DFT results

At the TASK level, a Ga dangling bond (backed by two As and one O) with Si in place of the Ga near the interface of Al2O3 on cation-terminated In0.5Ga0.5As(001) (0.4 Å into the In0.5Ga0.5As from interface 1, the upper cation-terminated (001) face of In0.5Ga0.5As against Al2O3) (remark: one site in one model; shallow levels aren't counted; the defect moves or rebonds away from this site) shows a stable charge with the Fermi level at the VBM of In0.5Ga0.5As of 2 e and a stable charge with the Fermi level at the CBM of In0.5Ga0.5As of 0.00 e.